First-principles data

Compound & System & Theory & Remark & Migration barrier over 10 Å from the lowest-energy site [eV] \\
\hline
Ir_i in amorphous MgSiO$_{3}$ & defect charge +1, ensemble average over cells & HSE06 on r2SCAN geometries & not checked against measurements; a learned potential made the glass & 2.63 \\
Zn_i in amorphous MgSiO$_{3}$ & defect charge +2, ensemble average over cells & DD-PBE0 on r2SCAN geometries & not checked against measurements; a learned potential made the glass; a lower path may be missing & 2.69 \\
interstitial Rh atom in sp²-bonded a-BN & defect charge +1, ensemble average over cells & PBEsol on r2SCAN geometries & not checked against measurements; the glass is a bond-switching model; the guest binds to a flaw of the glass in some cells; a saddle is unconfirmed & 2.52 \\
an extra Y atom in amorphous SiBCN with 8% H & charge +1, mean over cells & DD-PBE0 on r2SCAN geometries & not checked against measurements; the glass is a bond-switching model; the guest binds to a flaw of the glass in some cells; may be too low, as a lower state was found; a lower path may be missing & 4.20 \\